hafnium oxide, Hf PKA, monoclinic baddeleyite, a < b < c, β = 99°, bonded to 7 O, 192-atom supercell at 0 K, recoil along [-1 -0.09 0.02], 47° from pointing at a bonded neighbour, impact parameter 0.8 Å to the O atom 3.5 Å ahead | r²SCAN molecular dynamics (remark: this method missed its lab check in oxides; from the kinematics of one head-on collision with a free atom) | threshold H ion energy for any lasting displacement damage: 2200 eV | threshold He ion energy for any lasting displacement damage: 572 eV | threshold B ion energy for any lasting displacement damage: 228 eV | threshold F ion energy for any lasting displacement damage: 141 eV | threshold Ar ion energy for any lasting displacement damage: 82.1 eV | threshold As ion energy for any lasting displacement damage: 58.9 eV